{"compound": "NaErS2 (10-14)/BaS (100) stack", "method": "r2SCAN+rVV10 with HSE06 band edges", "remark": "4f levels left out", "VBO (film relative to the substrate) [eV]": -0.12, "CBO (film relative to the substrate) [eV]": -0.05}
{"compound": "amorphous SiO2/largely crystalline HfO2 with an oxide layer of Ce, at 3.6×10¹⁴ cations/cm²", "method": "DFT-r2SCAN", "remark": "a learned potential made the glass; this method failed its lab check", "threshold voltage shift [V]": -0.343, "thickness gain [angstrom]": 1.537, "relative energy per cation (crystalline oxide = 0) [eV]": 0.558}
{"compound": "Ca2N on AlGaAs2(110)", "method": "DFT-r2SCAN", "specific interface energy γi [J/m2]": -0.27}
{"compound": "amorphous Al0.7Zr0.3O1.65 on GaN", "method": "r2SCAN with hybrid band edges", "remark": "a learned potential made the glass; this method failed a lab check: barrier for electrons", "conduction band offset (CBO, barrier for electrons) [eV]": 2.257}
{"compound": "triclinic HfZrO4 (110) [baddeleyite (110)]/Mg2V2O7 (001)", "method": "r2SCAN+rVV10", "W_sep [J/m2]": 1.46, "minimum distance across the interface d_min [angstrom]": 1.97, "interfacial dipole [eV]": 0.14}
{"compound": "HfZr on an a-HfO2 substrate", "method": "DFT-r2SCAN", "remark": "a learned potential made the glass; this method failed a lab check: effective work function on HfO₂", "effective work function (EWF) [eV]": 3.517}
{"compound": "AlAs0.75Sb0.25/GaAs0.5625Sb0.4375 on GaAs0.5625Sb0.4375(001)", "method": "HSE06 + spin-orbit coupling", "CBO (second layer relative to the first layer) [eV]": -0.211, "VBO (first layer relative to the second layer) [eV]": -0.575, "calculated band gap Eg of the first layer [eV]": 1.544, "calculated band gap Eg of the second layer [eV]": 0.758}
{"compound": "TiRu on β-Ga2O3(010)", "method": "DFT-r2SCAN", "specific interface energy γi [J/m2]": -0.92}
{"compound": "CoSi2 on Si(001), with segregated Be", "method": "r2SCAN with HSE06 band edges", "remark": "this method failed its lab check", "n-type Schottky barrier height [eV]": 0.54, "p-type Schottky barrier height [eV]": 0.58}
{"compound": "TaB (101)–La (111) interface", "method": "r2SCAN+rVV10", "W_sep [J/m2]": 3.06, "effective work of adhesion min(W_sep, 2γ_metal) [J/m2]": 1.70, "wetting angle θ [°]": 0, "separation between the metal and substrate slabs [angstrom]": 2.21}
{"compound": "CoSi2(001)/Si(001) interface, sevenfold-coordinated structure, with Zr substituted for Co", "system": "areal density 1.69 × 10¹⁴ cm⁻²", "method": "DFT-r2SCAN", "remark": "another sort of site lies lower; the contact is strongly strained; a lone dopant may differ; an idealized interface; this method failed its lab check", "E(interstitial in Si interior) − E(main interface site) [eV]": 3.96, "substitutional site energy on the Co site at the interface, relative to the main interface site [eV]": 0.00, "energy difference, interfacial interstitial minus principal interface site [eV]": -0.32, "relative energy when substituting for Co in the first CoSi2 atomic layer (main interface site = 0) [eV]": 1.57, "substitutional impurity energy on the cobalt site in the bulk region of CoSi2, referenced to the principal interface site [eV]": 3.19, "energy difference, bulk interstitial in CoSi2 minus principal interface site [eV]": 1.99}
{"compound": "TaRu (101)/K2PtS2 (011)", "method": "r2SCAN+rVV10", "minimum distance across the interface d_min [angstrom]": 2.58, "interfacial dipole [eV]": 2.97}
{"compound": "a-LaLuO3–Si (001) interface", "method": "r2SCAN with hybrid band edges", "remark": "a learned potential made the glass; this method failed its lab check", "valence band offset (VBO, barrier for holes) [eV]": 2.18, "IPE threshold [eV]": 3.12, "measured": "the interface of Si with LaLuO3 (amorphous): valence band offset 2.1 eV (Si's edge is the higher, film, internal photoemission and photoconductivity)"}
{"compound": "Pm-3m VRh3(100) on P4/mmm BaNb7O9(001)", "method": "r2SCAN+rVV10", "W_sep [J/m2]": 2.10, "minimum distance across the interface d_min [angstrom]": 2.09, "Φ(film) − Φ(substrate) [eV]": 2.01}
{"compound": "Zr/AlP (110)", "method": "DFT-r2SCAN", "specific interface energy γi [J/m2]": -0.90}
{"compound": "AlAs (110)/InP (110) stack", "method": "r2SCAN+rVV10", "VBO (film relative to the substrate) [eV]": -0.20}